DFT results

HfCp(NMe2)3 adsorbed on bare β-Ga2O3(010), molecular adsorbate, areal density 0.73 nm⁻² by r2SCAN+rVV10 (remark: partly dissociated, with a bond stretched by over 18%; the surface is metastable, as it has a lower form; a bond of the surface opens) → largest change in Hf-C bond length on adsorption 1.712 Å, largest change in Hf-N bond length on adsorption 0.462 Å, largest change in C-N bond length on adsorption 0.051 Å